Computed values

r²SCAN+rVV10 gives AsBi4La8Te3 (R-3m) a reflectance (450 nm) of 36 %, a reflectance (550 nm) of 34 %, a reflectance (633 nm) of 33 % and a reflectance (650 nm) of 32 %.

DFT (r2SCAN) predicts that Ba2Mg17 (R-3m) has a reflectance (450 nm) of 79 %, a reflectance (550 nm) of 79 %, a reflectance (633 nm) of 79 % and a reflectance (650 nm) of 79 %.

DFT (r2SCAN) gives MoRuZn (I4mm) a reflectance (450 nm) of 58 %, a reflectance (550 nm) of 52 %, a reflectance (633 nm) of 54 % and a reflectance (650 nm) of 55 %.

DFT (r2SCAN) predicts that BaPt2YZn2 (P-3m1) has a reflectance (450 nm) of 43 %, a reflectance (550 nm) of 60 %, a reflectance (633 nm) of 62 % and a reflectance (650 nm) of 62 %.

DFT (r2SCAN) gives Ag2La2Mg15 (R-3m) a reflectance (450 nm) of 65 %, a reflectance (550 nm) of 66 %, a reflectance (633 nm) of 71 % and a reflectance (650 nm) of 72 %.

DFT (r2SCAN) gives Fe7Ge (I4/mmm) a reflectance (450 nm) of 54 %, a reflectance (550 nm) of 58 %, a reflectance (633 nm) of 60 % and a reflectance (650 nm) of 60 %.

DFT (r2SCAN) gives LaPd6Sn (P4/mmm) a reflectance (450 nm) of 54 %, a reflectance (550 nm) of 53 %, a reflectance (633 nm) of 58 % and a reflectance (650 nm) of 59 %.

DFT (r2SCAN) gives Al5LaRh (P4/mmm) a reflectance (450 nm) of 54 %, a reflectance (550 nm) of 50 %, a reflectance (633 nm) of 55 % and a reflectance (650 nm) of 55 %.

r²SCAN+rVV10 gives LaRhBr (R-3m) a reflectance (450 nm) of 48 %, a reflectance (550 nm) of 54 %, a reflectance (633 nm) of 55 % and a reflectance (650 nm) of 53 %.

DFT (r2SCAN) predicts that ordered Ta0.5Nb0.5Ir3 (P4/mmm) has a reflectance (450 nm) of 61 %, a reflectance (550 nm) of 61 %, a reflectance (633 nm) of 58 % and a reflectance (650 nm) of 58 %.

DFT (r2SCAN) gives GaMnSc (Imma) a reflectance (450 nm) of 45 %, a reflectance (550 nm) of 47 %, a reflectance (633 nm) of 54 % and a reflectance (650 nm) of 54 %.

DFT (r2SCAN) gives Ca2Ni3RuGe4 (P-4m2) a reflectance (450 nm) of 44 %, a reflectance (550 nm) of 56 %, a reflectance (633 nm) of 60 % and a reflectance (650 nm) of 61 %.

DFT (r2SCAN) gives CuDyIn (P-62m) a reflectance (450 nm) of 50 %, a reflectance (550 nm) of 54 %, a reflectance (633 nm) of 52 % and a reflectance (650 nm) of 54 %.

DFT (r2SCAN) predicts that CoInRuTa (F-43m) has a reflectance (450 nm) of 51 %, a reflectance (550 nm) of 52 %, a reflectance (633 nm) of 48 % and a reflectance (650 nm) of 47 %.

DFT (r2SCAN) gives ordered YZn2Ga1.5Al0.5 (P-4m2) a reflectance (450 nm) of 55 %, a reflectance (550 nm) of 57 %, a reflectance (633 nm) of 55 % and a reflectance (650 nm) of 55 %.

DFT (r2SCAN) predicts that AgAu3 (I4/mmm) has a reflectance (450 nm) of 41 %, a reflectance (550 nm) of 75 %, a reflectance (633 nm) of 93 % and a reflectance (650 nm) of 93 %.

DFT (r2SCAN) predicts that CuFeNiRh (F-43m) has a reflectance (450 nm) of 63 %, a reflectance (550 nm) of 71 %, a reflectance (633 nm) of 64 % and a reflectance (650 nm) of 63 %.

DFT (r2SCAN) predicts that Ba2PtAu (P21/m) has a reflectance (450 nm) of 42 %, a reflectance (550 nm) of 37 %, a reflectance (633 nm) of 40 % and a reflectance (650 nm) of 39 %.

DFT (r2SCAN) gives ZrWMo (Imma) a reflectance (450 nm) of 60 %, a reflectance (550 nm) of 62 %, a reflectance (633 nm) of 61 % and a reflectance (650 nm) of 62 %.

DFT (r2SCAN) predicts that CaMg6Zn6 (Immm) has a reflectance (450 nm) of 78 %, a reflectance (550 nm) of 79 %, a reflectance (633 nm) of 80 % and a reflectance (650 nm) of 80 %.

DFT (r2SCAN) predicts that NiNpOsU (F-43m) has a reflectance (450 nm) of 60 %, a reflectance (550 nm) of 64 %, a reflectance (633 nm) of 66 % and a reflectance (650 nm) of 65 %.

DFT (r2SCAN) gives LaPdPt2Si2 (P-3m1) a reflectance (450 nm) of 40 %, a reflectance (550 nm) of 47 %, a reflectance (633 nm) of 59 % and a reflectance (650 nm) of 61 %.

DFT (r2SCAN) predicts that COTi2 (I41/amd) has a reflectance (450 nm) of 28 %, a reflectance (550 nm) of 48 %, a reflectance (633 nm) of 62 % and a reflectance (650 nm) of 63 %.

r²SCAN+rVV10 predicts that Ac2BrNi2 (R-3m) has a reflectance (450 nm) of 40 %, a reflectance (550 nm) of 44 %, a reflectance (633 nm) of 45 % and a reflectance (650 nm) of 46 %.

DFT (r2SCAN) predicts that barringerite (Fe2P) has a reflectance (450 nm) of 54 %, a reflectance (550 nm) of 54 %, a reflectance (633 nm) of 56 % and a reflectance (650 nm) of 57 %.

DFT (r2SCAN) gives Ag3CaIn3 (Pmmn) a reflectance (450 nm) of 67 %, a reflectance (550 nm) of 67 %, a reflectance (633 nm) of 71 % and a reflectance (650 nm) of 72 %.

DFT (r2SCAN) predicts that Zr2NiN (Cmcm) has a reflectance (450 nm) of 48 %, a reflectance (550 nm) of 52 %, a reflectance (633 nm) of 56 % and a reflectance (650 nm) of 56 %.

DFT (r2SCAN) gives LaPtSn2 (Cmcm) a reflectance (450 nm) of 49 %, a reflectance (550 nm) of 49 %, a reflectance (633 nm) of 48 % and a reflectance (650 nm) of 49 %.

DFT (r2SCAN) predicts that CaLaCu2Ge4 (Amm2) has a reflectance (450 nm) of 48 %, a reflectance (550 nm) of 49 %, a reflectance (633 nm) of 53 % and a reflectance (650 nm) of 53 %.

DFT (r2SCAN) gives Sn3SbAs4 (Cmmm) a reflectance (450 nm) of 82 %, a reflectance (550 nm) of 79 %, a reflectance (633 nm) of 79 % and a reflectance (650 nm) of 78 %.

DFT (r2SCAN) gives Sc2RuGe2 (P4/mbm) a reflectance (450 nm) of 47 %, a reflectance (550 nm) of 44 %, a reflectance (633 nm) of 48 % and a reflectance (650 nm) of 48 %.

DFT (r2SCAN) predicts that GaNNbTi (P-6m2) has a reflectance (450 nm) of 54 %, a reflectance (550 nm) of 56 %, a reflectance (633 nm) of 48 % and a reflectance (650 nm) of 48 %.